Simulation summary

W2GeSi3 (P21/m), Sb substituting for Ge, 1 in 4 by rMS-RPBEl (remark: doubtful: it includes the strain energy of another functional's geometry) → energy of substitution 1.8 eV
Ta₂S₃, (110)-oriented film, about 11 Å thick, with Mo for the outermost Ta by DFT (PBEsol) → net magnetization 0.0 μB/atom
(110)-oriented cubic HfPdCuGa surface (F4̄3m, No. 216), 8.8 Å film by r2SCAN meta-GGA → near-Fermi-level density of states (DOS, window half-width ≈ 0.2 eV) 0.568 states/eV per atom
monoclinic YPd₆Cu₆ (C2/m, No. 12) by r2SCAN meta-GGA → a-axis length 9.864 Å, b-axis lattice constant 8.757 Å, unit-cell edge length c 4.941 Å
triclinic Ag₄Hg₂Sn₂S₅ClSe₂ (P1, No. 1), middle pair by DFT-LDA (remark: doubtful: it includes the strain energy of another functional's geometry) → energy of the pair relative to the two isolated defects -0.662 eV
(112̄0)-oriented trigonal FeCo₆Pd surface (P3m1, No. 156), 3.8 Å film by DFT (PBEsol) → net magnetization 1.8 μB/atom
SrAuZn2Ge (Fmm2) by r2SCAN meta-GGA → atomic volume 20 Å3/atom
rhombohedral ScSbNi₂O₆ (R3, No. 146), Zn dopant on a Ni site (site 2 of 2), 1 in 8 by HSE06 hybrid DFT → calculated widest band gap in the vicinity of the Fermi level 4.325 eV, calculated highest occupied to lowest unoccupied eigenvalue gap 4.325 eV, net μ_spin per cell 2 μB, largest atomic spin magnetic moment 1.701 μB
triclinic RbCl₃ (P1̄, No. 2) by PET-OMat-S (machine-learned potential) → Voigt–Reuss–Hill shear modulus 1.40 GPa, isotropic Young's modulus in the Voigt–Reuss–Hill (VRH) scheme 3.68 GPa, Hill-averaged Poisson ratio 0.313, longitudinal wave velocity of the polycrystalline aggregate 1.673 km/s, speed of sound (shear waves, polycrystal) 0.873 km/s, θ_D from the mean sound velocity 82.83 K
Ag5In3 (Cmmm) by GAM → near-Fermi-level density of states (DOS, window half-width ≈ 0.4 eV) 0.319 states/eV per atom
(101)-oriented tetragonal Mn₃Co₇ surface (P4/mmm, No. 123), 9.6 Å film by DFT (PBEsol) (remark: not the ground state; doubtful) → near-Fermi-level density of states (DOS, window half-width ≈ 0.2 eV) 1.297 states/eV per atom, electron spin polarization in an energy window around E_F -24.23 %, largest atomic spin magnetic moment 3.161 μB
(010)-oriented orthorhombic Y₂Ni₂Sn surface (Immm, No. 71), 5.6 Å film by r2SCAN+rVV10 → specific surface energy 1.5 J/m2
hexagonal Zr₅Ge₄ (P6₃/mcm, No. 193), Hf dopant on a Zr site (7-fold site), 1 in 20 by DFT (PBEsol) → near-Fermi-level density of states (DOS, window half-width ≈ 0.4 eV) 0.519 states/eV per atom
tetragonal SrPdAuSi₂ (I4̄m2, No. 119), In dopant on a Si site, 1 in 10 by vdW-DF2 → near-Fermi-level density of states (DOS, window half-width ≈ 0.4 eV) 0.462 states/eV per atom
BaCaZnS3 (Cmcm) by r2SCAN meta-GGA → a-axis length 4.079 Å, b-axis lattice constant 13.66 Å, unit-cell edge length c 10.60 Å
orthorhombic Ca₂GeP₂ (Cmc2₁, No. 36) by MACE-MPA-0 (machine-learned potential) → lowest zone-center optical phonon frequency (negative if imaginary) 72.42 1/cm
orthorhombic W₂PtPd₃ (Pmm2, No. 25) by DFT (PBEsol) (remark: without LO-TO splitting) → ω_max(Γ) 224 1/cm
(100)-oriented orthorhombic V₂MoB₄ surface (Immm, No. 71), 7.5 Å film by r2SCAN meta-GGA → near-Fermi-level density of states (DOS, window half-width ≈ 0.2 eV) 0.462 states/eV per atom
orthorhombic ZrSnTe₄ (Imma, No. 74) by r2SCAN meta-GGA → a-axis length 7.981 Å, b-axis lattice constant 8.311 Å, unit-cell edge length c 12.15 Å
monoclinic K₂SnZrSe₄ (P2/m, No. 10), Hf dopant on a Zr site, 1 in 4 by mBEEF → energy of substitution 0.3 eV
Ni6BSi2 (P31m), Ge substituting for Si, 1 in 6 by optPBE-vdW → energy of substitution 0.7 eV
(100)-oriented tetragonal NaMg₂InSe₄ surface (I4̄2m, No. 121), 12.5 Å film by DFT (PBEsol) → E_vac − E_CBM 4.3 eV
(112̄0)-oriented trigonal Pb₂SnSTe₂ surface (P3̄m1, No. 164), 4.4 Å film by DFT (PBEsol) → IP 4.6 eV
NbIr5Ga4 (P4/mmm), (110) surface, 8.3 Å film by r2SCAN meta-GGA (remark: doubtful) → near-Fermi-level density of states (DOS, window half-width ≈ 0.2 eV) 0.565 states/eV per atom